| Formula | Method | Remark | Result |
|---|---|---|---|
| junction between ZnSe0.125Te0.875 and InAs, pseudomorphic on InAs(110) | HSE06 with spin–orbit coupling | this method failed a lab check: barrier for electrons | electron barrier from ZnSe0.125Te0.875 into InAs -1.336 eV |
| hexagonal TaB2(10-12)/rhombohedral InGaZnO4(11-20) stack | r2SCAN+rVV10 | this method failed a lab check: work of separation | work of separation (WoS) 2.42 J/m2 |
| cubic TmAu(110)/orthorhombic ScAlO3(100) stack | r2SCAN+rVV10 | - | minimum interfacial distance 2.12 Å; potential step due to the interface dipole 0.52 eV |
| crystalline TaTiC2 deposited on amorphous ZrO2, with 7 interfacial O atoms per nm² | DFT-r2SCAN | a learned potential made the glass; this method failed its lab check | Φm,eff 3.819 eV |
| Si(001) with a HfSi overlayer, with segregated Y | r2SCAN with HSE06 band edges | this method failed its lab check | Schottky barrier to the conduction band 0.37 eV; Schottky barrier to the valence band 0.75 eV |
| junction between Al0.8125Ga0.1875N and Al0.5625Ga0.4375N, pseudomorphic on GaN(0001) | HSE06 with spin–orbit coupling | this method failed a lab check: barrier for holes | hole barrier from Al0.8125Ga0.1875N into Al0.5625Ga0.4375N -0.093 eV |
| orthorhombic Ni2Si(100)/cubic Rb2SnCl6(100) contact | r2SCAN+rVV10 with HSE06 band edges | this method failed a lab check: a barrier's change between two metals on one substrate | Schottky barrier to the conduction band 0.50 eV; Schottky barrier to the valence band 3.27 eV |
| amorphous Nb0.6Si0.4O1.4N0.6–GaN interface | r2SCAN with hybrid band edges | a learned potential made the glass; this method failed a lab check: barrier for electrons | conduction-edge offset (Nb0.6Si0.4O1.4N0.6 relative to GaN) 0.40 eV |
| cubic LaMg(100)/hexagonal BeO(10-10) stack | r2SCAN+rVV10 | this method failed a lab check: work of separation | work of separation (WoS) 0.98 J/m2 |
| Ag(001)/lithium metasilicate-structured Li2SiO3(100) interface | r2SCAN+rVV10 | this method failed a lab check: a work of adhesion's change between two substrates | interfacial cleavage energy 0.46 J/m2; adhesion work (no more than twice the surface energy of the metal) 0.46 J/m2; equilibrium wetting angle θeq 130 deg |
| amorphous Sm0.8Zr0.2O1.16N0.29 on 4H-SiC | r2SCAN with hybrid band edges | a learned potential made the glass; 4f levels left out | valence-edge offset (hole barrier) 0.906 eV |
| crystalline Ta3NbN4 deposited on amorphous ZrO2, with 4.5 interfacial O atoms per nm² | DFT-r2SCAN | a learned potential made the glass; this method failed its lab check | Φm,eff 4.456 eV |